[hybrid DFT (HSE06)] Zr2TiSe3Te3 (space group P3m1): calculated band gap = 0.00 eV
[hybrid DFT (HSE06)] Sn4Ge7Si (space group P3m1), -2% biaxial strain in the (0001) plane: calculated band gap = 0.00 eV
[HISS] MgBi₄O₈ (space group P1̄), biaxial ε∥ = -1%, (001) plane: calculated band gap = 2.69 eV
[DFT (PBEsol)] Ti2InGa (space group P4/mmm): calculated band gap = 0.00 eV
[hybrid DFT (HSE06)] YTi₂Ru₃ (space group P4/mmm): calculated band gap = 0.00 eV
[DFT (PBEsol)] CuAg (space group P6̄m2), in the PtAg lattice: calculated band gap = 0.00 eV
[hybrid DFT (HSE06)] LiZrPtGa (space group F4̄3m), biaxial ε∥ = +1.5%, (001) plane: calculated band gap = 1.73 eV
[HISS] Ba₈ZnCd₃ (space group C2/m): calculated band gap = 0.00 eV
[LDA (VWN)] CaCu (space group Pm3̄m): calculated band gap = 0.00 eV
[hybrid DFT (HSE06)] Ta₄Rh₃Au (space group I4/mmm): calculated band gap = 0.00 eV
[DFT (PBEsol)] NbTi₂CN₂ (space group Amm2): calculated band gap = 0.00 eV
[CAM-B3LYP] GaAlN2 (space group R-3m): calculated band gap = 6.80 eV